First-principles data

At the optB86b-vdW level, a 5-layer stack of MoS2 in AbA BcB CaC AbA BaB stacking (sites lettered from the bottom, anions in capitals) (remark: not checked against measurements) shows a lattice constant set equal to that of the freestanding monolayer of 3.161 Å, an Eb per interface of 25.26 meV Å⁻², a potential step ΔV (upper minus lower vacuum) of -178.9 mV and an out-of-plane 2D polarisation (positive upwards) of -1.584 pC/m.
At the LDA level, a 5-layer stack of WS2 in AbA CaC AcA BaB AbA stacking (sites lettered from the bottom, anions in capitals) (remark: not checked against measurements) shows a lattice constant set equal to that of the freestanding monolayer of 3.131 Å, a potential step ΔV (upper minus lower vacuum) of 158.6 mV and an out-of-plane 2D polarisation (positive upwards) of 1.404 pC/m.
At the LDA level, a parallel-oriented BN bilayer during a lateral shift of its top layer from Ab Bc to Ab Ca stacking (at +2% biaxial strain, sites lettered from the bottom, anions in capitals) (remark: not checked against measurements) shows a cell parameter a (kept at the isolated-layer value, including the applied strain) of 2.539 Å, a change in the potential step ΔV = V(vacuum above) − V(vacuum below) of -337.7 mV, an out-of-plane 2D switchable polarisation (magnitude of ΔPz/2) of 1.495 pC/m, an energy barrier for interlayer sliding of 5.14 meV per unit cell, an energy barrier per unit area for interlayer sliding of 0.920 meV Å⁻² and a maximum shear stress along the interlayer sliding path of 314 MPa.
At the optB86b-vdW level, 4-layer MoSe₂ with AbA BcB CbC BcB stacking (sites lettered from the bottom, anions in capitals) (remark: not checked against measurements) shows a lattice constant set equal to that of the freestanding monolayer of 3.291 Å, an Eb per interface of 25.22 meV Å⁻², a potential step ΔV (upper minus lower vacuum) of -52.7 mV and an out-of-plane 2D polarisation (positive upwards) of -0.467 pC/m.
At the LDA level, 3L MoSe₂/WSe₂/MoSe₂ (AbA BcB CbC, bottom → top) (sites lettered from the bottom, anions in capitals, strained to a common lattice) (remark: not checked against measurements) shows a lattice parameter of 3.247 Å, a potential step ΔV (upper minus lower vacuum) of -66.8 mV and an out-of-plane 2D polarisation (positive upwards) of -0.591 pC/m.
According to r²SCAN+rVV10, parallel bilayer InSe sliding from the AbbA BccB to the AbbA CaaC configuration (at -2% biaxial strain, sites lettered from the bottom, anions in capitals) (remark: not checked against measurements) has a cell parameter a (kept at the isolated-layer value, including the applied strain) of 3.925 Å, a change in the potential step ΔV = V(vacuum above) − V(vacuum below) of 13.0 mV, an out-of-plane 2D switchable polarisation (magnitude of ΔPz/2) of 0.058 pC/m, an Eb of 14.89 meV Å⁻², an energy barrier for interlayer sliding of 16.41 meV per unit cell and an energy barrier per unit area for interlayer sliding of 1.230 meV Å⁻².
According to LDA, a 4-layer stack of WSe2 in AbA BcB CbC BcB stacking (sites lettered from the bottom, anions in capitals) (remark: not checked against measurements) has a lattice constant set equal to that of the freestanding monolayer of 3.252 Å, a potential step ΔV (upper minus lower vacuum) of -66.2 mV and an out-of-plane 2D polarisation (positive upwards) of -0.586 pC/m.
According to r²SCAN+rVV10, a stack of α-In2Se3 (fourfold side down), α-In2Se3 (fourfold side down) and α-In2Se3 (fourfold side up) (bottom to top) in AbBcA BcCaB CbAaC stacking (sites lettered from the bottom, anions in capitals) (remark: not checked against measurements) has a lattice constant set equal to that of the freestanding monolayer of 4.028 Å and a magnitude of the electrostatic potential step across a lone α-In2Se3 layer on this lattice of 1.364 V.
According to r²SCAN+rVV10, 1L-MoS₂/1L-WS₂/1L-MoS₂ (AbA BaB AbA) (sites lettered from the bottom, anions in capitals, strained to a common lattice) (remark: not checked against measurements) has a lattice parameter of 3.172 Å, an in-plane strain εxx = εyy of the MoS₂ layer of 0.02 %, an in-plane strain εxx = εyy of the WS₂ layer of -0.04 %, an Eb per interface of 22.22 meV Å⁻², a potential step ΔV (upper minus lower vacuum) of 0.0 mV and an out-of-plane 2D polarisation (positive upwards) of 0.000 pC/m.